Computed values

When Cu2AuF8 [C2/m] is calculated with r²SCAN+U+rVV10, the density of states at the Fermi energy including spin-orbit interaction is 0.20 per eV per atom.
When LaYTeO6 [P-31c] is calculated with r2SCAN, the avg. Bader vol. (La) is 19.7 Å^3, the avg. Bader vol. (Y) is 12.7 Å^3, the avg. Bader vol. (Te) is 8.5 Å^3 and the avg. Bader vol. (O) is 15.6 Å^3.
We ran r2SCAN on CaMg9Ni3 [C2/m] and found that its Drude plasma frequency is 4.38 eV, its RMS Fermi velocity is 5.60 ×10⁵ m/s, its ρ0 × λ is 15.3 ×10⁻¹⁶ Ω m², its minimum unscreened plasma frequency is 3.92 eV, its highest plasma frequency ωp in any direction is 5.02 eV and its ρλ product along the best axis is 12.5 ×10⁻¹⁶ Ω m².
When HgZnBr4 [I41/a] is calculated with HSE06, the calculated Eg (direct) is 3.04 eV, the calculated band gap with SOC is 2.88 eV and the calculated minimum direct band gap with spin-orbit coupling is 2.88 eV.
We ran r2SCAN on Pd9Bi2Te [P4/mmm] and found that its Pd 4d contribution to N(EF) in states per eV per Pd atom is 0.73, its Bi 6s contribution to N(EF) in states per eV per Bi atom is 0.078, its Bi 6p contribution to N(EF) in states per eV per Bi atom is 0.81, its Te 5s contribution to N(EF) in states per eV per Te atom is 0.064 and its Te 5p contribution to N(EF) in states per eV per Te atom is 1.54.
When LiTaO3 [Cmcm] is calculated with r2SCAN, the calculated minimum direct band gap with spin-orbit coupling is 3.17 eV. Experiment gives LiTaO3 (R3c) a smallest direct gap of 4.9 eV (298 K).
We ran r²SCAN+rVV10 on Ba6RhN2Cl3 [C2/m] and found that its electron DOS mass mde is 3.8 m_0, its effective density of states in the conduction band at 300 K is 1.8e+20 per cm³, its E_CB2 − E_CB1 is 0.31 eV, its hole effective mass mh* is 2.7 m_0, its valence-band density-of-states effective mass is 4.5 m_0 and its effective density of states for holes at T = 300 K is 2.4e+20 per cm³.
When RhZnSn4 [I4/mcm] is calculated with r2SCAN, the Rh 4d contribution to N(EF) in states per eV per Rh atom is 0.83, the Zn 3d contribution to N(EF) in states per eV per Zn atom is 0.008, the Sn 5s contribution to N(EF) in states per eV per Sn atom is 0.18 and the Sn 5p contribution to N(EF) in states per eV per Sn atom is 0.30.
When LaPtAs [P63/mmc] is calculated with r2SCAN, the lightness in the CIE L*a*b* color space is 70, the CIELAB a* (+ red, − green) is -3, the CIE 1976 b* coordinate is 4 and the C*ab is 5.
When CaMgZnGa [F-43m] is calculated with r2SCAN, the 3d orbital population per Zn atom (occupied states) is 10, the centre of gravity of the occupied Zn 3d states with respect to the Fermi energy is -7.51 eV, the 4s orbital population per Ga atom (occupied states) is 1.6, the centre of gravity of the occupied Ga 4s states with respect to the Fermi energy is -6.15 eV, the 4p orbital population per Ga atom (occupied states) is 3.5 and the centre of gravity of the occupied Ga 4p states with respect to the Fermi energy is -2.00 eV.
We ran r²SCAN+rVV10 on AgBSe2 [P-1] and found that its heat of formation is -0.03 eV/atom.
We ran r²SCAN+rVV10 shifted to the HSE06 gap on Sn(SH)I [C2/m] and found that its refractive index at 589 nm for light polarized nearly perpendicular to the ab plane is 2.79, its refractive index for 589 nm light polarised parallel to the b-axis is 2.89 and its real part of the refractive index at 589 nm with the electric field 6° off the a axis is 3.11.
When Tl6MnCl8 [Fm-3m] is calculated with r²SCAN+U+rVV10, the size of the spin moment per manganese atom with spin-orbit interaction included is 4.53 μ_B and the total ms (with SOC) is 5.00 μB per formula unit.
We ran r2SCAN on BaCo2GeP [I4mm] and found that its Drude plasma frequency is 3.50 eV, its RMS Fermi velocity is 4.66 ×10⁵ m/s, its ρ0 × λ is 20.0 ×10⁻¹⁶ Ω m², its minimum unscreened plasma frequency is 2.67 eV, its highest plasma frequency ωp in any direction is 3.85 eV and its ρλ product along the best axis is 16.3 ×10⁻¹⁶ Ω m².
We ran HSE06 on Cs3NbBr7 [Cm] and found that its calculated Eg (direct) is 1.62 eV.
When Y3Ge4 [Cmcm] is calculated with r2SCAN, the elastic stiffness C11 is 135 GPa, the elastic stiffness C12 is 49.7 GPa, the elastic stiffness C13 is 49.8 GPa, the elastic stiffness C22 is 162 GPa, the elastic stiffness C23 is 45.5 GPa and the elastic stiffness C33 is 137 GPa.